r2SCAN gives Fe4PtNi5 (C2/m, No. 12) a total magnetic moment per atom of 1.6 Bohr magnetons per atom. WC gives NiAg2Cu2Ir2 (P1, No. 1) (P1-type order, 68% pairs of dissimilar atoms) (remark: doubtful: it includes the strain energy of another functional's geometry) an E − E(Cm order, 82% unlike pairs) of -24.56 meV per atom.